First-principles data

With r²SCAN shifted to the HSE06 gap, we obtain for the rubidium potassium palladium fluoride RbK2PdF6 [P21/c, #14] a n(589 nm) at 56° from c of 1.51, a RI at 589 nm (vibration direction 25° from a) of 1.53 and a refractive index at 589 nm for light polarized along b of 1.54.

Calculations on Hg2IBr3 [Pmm2, #25] with r²SCAN+rVV10 shifted to the HSE06 gap yield a real part of the refractive index for E ∥ a at 589 nm of 2.36, a refractive index at 589 nm for light polarized along b of 2.53 and a refractive index for 589 nm light polarised parallel to the c-axis of 2.40.

With r²SCAN shifted to the HSE06 gap, we obtain for the barium neodymium palladium oxide BaNd2PdO5 [P4/mbm, #127] a refractive index for 589 nm light polarised normal to the c axis of 2.19 and a refractive index for 589 nm light polarised parallel to the c-axis of 2.26.

Calculations on Ca2Br3Cl [C2/m] with r²SCAN+rVV10 shifted to the HSE06 gap yield a n(589 nm) at 13° from c of 1.75, a refractive index at 589 nm for light polarized along b of 1.78 and a RI at 589 nm (vibration direction 47° from a) of 1.78.

Calculations on huntite-type LaFe3B4O12 with r²SCAN+U shifted to the HSE06 gap yield a refractive index for 589 nm light polarised normal to the c axis of 2.02 and a refractive index for 589 nm light polarised parallel to the c-axis of 1.93.

Calculations on Ta2Lu2O7Cl2 [C2/m, #12] with r²SCAN shifted to the HSE06 gap yield a n(589 nm) at 46° from c of 2.10, a RI at 589 nm (vibration direction 21° from a) of 2.13 and a refractive index at 589 nm for light polarized along b of 2.13.

With r²SCAN+rVV10 shifted to the HSE06 gap, we obtain for the rubidium lead uranium sulfide Rb2PbU3S8 [R3m, #160] a refractive index for 589 nm light polarised normal to the c axis of 3.21 and a refractive index for 589 nm light polarised parallel to the c-axis of 2.09.

With r²SCAN shifted to the HSE06 gap, we obtain for K2IrBr2F4 [C2/m] a refractive index at 589 nm for light polarized along b of 1.62, a n(589 nm) at 17° from c of 1.62 and a RI at 589 nm (vibration direction 52° from a) of 1.93.

With r²SCAN+rVV10 shifted to the HSE06 gap, we obtain for the lithium cerium telluride Li5CeTe4 [Immm, #71] a real part of the refractive index for E ∥ a at 589 nm of 2.45, a refractive index at 589 nm for light polarized along b of 2.47 and a refractive index for 589 nm light polarised parallel to the c-axis of 2.32.

Calculations on C32H32N6O2 [P-1, #2] with r²SCAN+rVV10 shifted to the HSE06 gap yield a n(589 nm) at 36° from c of 1.70, a RI at 589 nm (vibration direction 37° from a) of 1.80 and a 589 nm refractive index along an indicatrix axis inclined at 52° to b of 1.88.

Calculations on CuPbAsO4 [P-1, #2] with r²SCAN shifted to the HSE06 gap yield a n(589 nm) at 41° from c of 2.01, a RI at 589 nm (vibration direction 47° from a) of 2.11 and a 589 nm refractive index along an indicatrix axis inclined at 14° to b of 2.12.

Calculations on Rb2AgBrF8 [Immm] with r²SCAN shifted to the HSE06 gap yield a real part of the refractive index for E ∥ a at 589 nm of 1.43, a refractive index at 589 nm for light polarized along b of 1.81 and a refractive index for 589 nm light polarised parallel to the c-axis of 1.84.

Calculations on Nb2K3AsSe11 [Cc, #9] with r²SCAN+rVV10 shifted to the HSE06 gap yield a refractive index at 589 nm for light polarized along b of 3.15, a RI at 589 nm (vibration direction 50° from a) of 3.35 and a n(589 nm) at 39° from c of 3.67.

Calculations on the lead protactinium bromide Pb2PaBr8 [C2/m, #12] with r²SCAN+rVV10 shifted to the HSE06 gap yield a refractive index at 589 nm for light polarized along b of 1.95, a refractive index at 589 nm nearly normal to the bc plane of 2.03 and a n(589 nm) at 3° from c of 2.08.

With r²SCAN+rVV10 shifted to the HSE06 gap, we obtain for C12H16Cl3Cu3N4 [P-1] a RI at 589 nm (vibration direction 42° from a) of 1.84, a 589 nm refractive index along an indicatrix axis inclined at 24° to b of 1.86 and a n(589 nm) at 36° from c of 2.36.

With r²SCAN+rVV10 shifted to the HSE06 gap, we obtain for the lead neptunium chloride Pb2NpCl8 [C2/m, #12] a refractive index at 589 nm for light polarized along b of 1.95, a n(589 nm) at 38° from c of 1.98 and a RI at 589 nm (vibration direction 20° from a) of 2.06.

With r²SCAN+U+rVV10 shifted to the HSE06 gap, we obtain for the nickel aluminum bromide NiAl2Br8 [C2/c, #15] a refractive index at 589 nm normal to the bc plane of 1.87, a refractive index at 589 nm for light polarized along b of 1.90 and a refractive index for 589 nm light polarised parallel to the c-axis of 1.93.

With r²SCAN shifted to the HSE06 gap, we obtain for RhPSe [Pca21, #29] a real part of the refractive index for E ∥ a at 589 nm of 4.91, a refractive index at 589 nm for light polarized along b of 5.21 and a refractive index for 589 nm light polarised parallel to the c-axis of 4.87.

Calculations on FeCoBrCl4 [C2/m, #12] with r²SCAN+U+rVV10 shifted to the HSE06 gap yield a refractive index at 589 nm for light polarized along b of 1.96, a RI at 589 nm (vibration direction 4° from a) of 1.99 and a refractive index at 589 nm nearly normal to the ab plane of 2.15.

Calculations on the lanthanum hafnium tantalum oxide LaHfTaO6 [P-31c, #163] with r²SCAN shifted to the HSE06 gap yield a refractive index for 589 nm light polarised normal to the c axis of 2.05 and a refractive index for 589 nm light polarised parallel to the c-axis of 1.97.

With r²SCAN+rVV10 shifted to the HSE06 gap, we obtain for EuSHI [P63mc, #186] a refractive index for 589 nm light polarised normal to the c axis of 2.04 and a refractive index for 589 nm light polarised parallel to the c-axis of 1.98.

Calculations on FeZn2TeO6 [P1, #1] with r²SCAN+U shifted to the HSE06 gap yield a n(589 nm) at 42° from c of 2.09, a 589 nm refractive index along an indicatrix axis inclined at 27° to b of 2.11 and a RI at 589 nm (vibration direction 48° from a) of 2.14.

Calculations on CrLiO3F [C2/m, #12] with r²SCAN shifted to the HSE06 gap yield a refractive index at 589 nm nearly normal to the ab plane of 1.70, a RI at 589 nm (vibration direction 3° from a) of 2.02 and a refractive index at 589 nm for light polarized along b of 2.04.

Calculations on Cu2BrCl3 [C2/m, #12] with r²SCAN+rVV10 shifted to the HSE06 gap yield a n(589 nm) at 61° from c of 1.85, a refractive index at 589 nm for light polarized along b of 2.38 and a RI at 589 nm (vibration direction 19° from a) of 2.56.

With r²SCAN shifted to the HSE06 gap, we obtain for the gadolinium bismuth fluoride GdBiF6 [Amm2, #38] a real part of the refractive index for E ∥ a at 589 nm of 1.76, a refractive index at 589 nm for light polarized along b of 1.77 and a refractive index for 589 nm light polarised parallel to the c-axis of 1.73.

Calculations on the francium gallium selenide FrGaSe2 [C2/c, #15] with r²SCAN+rVV10 shifted to the HSE06 gap yield a refractive index at 589 nm normal to the bc plane of 2.18, a refractive index at 589 nm for light polarized along b of 2.20 and a refractive index for 589 nm light polarised parallel to the c-axis of 2.33.

Calculations on the barium cerium copper chloride BaCeCu2Cl8 [P-3, #147] with r²SCAN+rVV10 shifted to the HSE06 gap yield a refractive index for 589 nm light polarised normal to the c axis of 1.75 and a refractive index for 589 nm light polarised parallel to the c-axis of 2.95.

Calculations on Na3ScNp2S6 [C2/m] with r²SCAN shifted to the HSE06 gap yield a refractive index at 589 nm normal to the ab plane of 2.34, a real part of the refractive index for E ∥ a at 589 nm of 2.92 and a refractive index at 589 nm for light polarized along b of 2.91.

Calculations on AgTmP2Se6 [P-31c, #163] with r²SCAN+rVV10 shifted to the HSE06 gap yield a refractive index for 589 nm light polarised normal to the c axis of 3.03 and a refractive index for 589 nm light polarised parallel to the c-axis of 2.65.

With r²SCAN shifted to the HSE06 gap, we obtain for PtKAtO6 [P312, #149] a refractive index for 589 nm light polarised normal to the c axis of 3.39 and a refractive index for 589 nm light polarised parallel to the c-axis of 2.03.

With r²SCAN+U shifted to the HSE06 gap, we obtain for Ti4O3F9 [C2] a n(589 nm) at 17° from c of 1.17, a refractive index at 589 nm for light polarized along b of 1.73 and a RI at 589 nm (vibration direction 36° from a) of 1.81.

With r²SCAN+U shifted to the HSE06 gap, we obtain for the manganese fluoride Mn3F10 [P-1, #2] a 589 nm refractive index along an indicatrix axis inclined at 26° to b of 1.62, a RI at 589 nm (vibration direction 12° from a) of 1.75 and a n(589 nm) at 20° from c of 2.07.